Computed values

Compound  Symmetry  Case  Functional  Remark  Enthalpy of formation [eV per atom]
Pb2Hg2SSe3  Cm  -  DFT-PBEsol  -  -0.32
Pb₆S₅Se  No. 12  -  DFT-r2SCAN  -  -0.67
Zn₄Mg₃Si₂  No. 189  -  r²SCAN+SOC  -  -0.06
ZrTi5AlP2  Amm2  -  r²SCAN-L  doubtful: it includes the strain energy of another functional's geometry  -0.70
SnW₃Se₈  No. 187  -  DFT-r2SCAN  doubtful: it includes the strain energy of another functional's geometry  -0.40
AlCr₅Ti₆  No. 71  -  DFT-r2SCAN  doubtful: it includes the strain energy of another functional's geometry  0.03
Co₂Y₂LaB₂O₃  No. 139  -  DFT-PBEsol  -  -1.91
ZrNb2ReS8  P3m1  -  rev-vdW-DF2  -  -1.07
SnHgAg₂STe₃  No. 8  -  DFT-r2SCAN  -  -0.20
TiAlCu3  R-3m  R-3m order with 57% unlike pairs  DFT-PBEsol  -  -0.16
AlC₄O₂F₂  No. 2  -  SOGGA  doubtful: it includes the strain energy of another functional's geometry  -0.87
CaZnAsI  R-3m  -  HSE06+D3(BJ)  doubtful: it includes the strain energy of another functional's geometry  -1.27
As₅P₃  No. 1  P1 atomic arrangement with 58% mixed pairs  rVV10  -  0.04
CsIF₂  No. 194  -  WC  -  -1.95
PtCoSi₂  No. 26  -  TM  -  -0.70
ordered NiSn₀.₂₅Si₀.₇₅  No. 35  -  DFT-PBEsol  -  -0.32
Cu₂In₃Ca₂  No. 12  -  DFT-PBEsol  -  -0.30
Zn₃Pb₃S₂Te₄  No. 99  -  vdW-DF2  doubtful: it includes the strain energy of another functional's geometry  -0.26
C₄H₆N₁₀  No. 14  -  DFT-r2SCAN  doubtful: it includes the strain energy of another functional's geometry  0.02
SnIn₂S₄  No. 63  -  MACE-MPA-0 (machine-learned potential)  -  -0.48
Sn₃TaS₇Te  No. 156  -  rev-vdW-DF2  -  -0.42
AlGa₆N₃As₄  No. 44  -  DFT-r2SCAN  -  -0.29
Mo₃Se₂S₂  No. 12  -  DFT-r2SCAN  -  -0.60
Ir₆MnTa  No. 123  -  DFT-r2SCAN  -  -0.49
InGeSb  No. 160  -  DFT-HSE06  -  0.13
CuCrCl3Br  P1  -  DFT-r2SCAN  not the ground state  -0.97
CoRh3Sb4S4  R3  -  rSCAN  doubtful: it includes the strain energy of another functional's geometry  -0.59
Zn₄Cd₂Se₃Te₃  No. 156  -  DFT (LDA)  doubtful: it includes the strain energy of another functional's geometry  -0.46
Ti₂Mg₂SrO₇  No. 1  -  DFT-PBEsol  doubtful: it relaxed to a cell whose proportions differ from the given one's by over 8%  -3.00
AgAu2PdIn2  P3m1  -  TM  doubtful: it includes the strain energy of another functional's geometry  -0.24
GaAgZr  No. 189  -  WC  doubtful: it includes the strain energy of another functional's geometry  -0.28
InIrNbLi  No. 216  -  DFT-HSE06  -  -0.58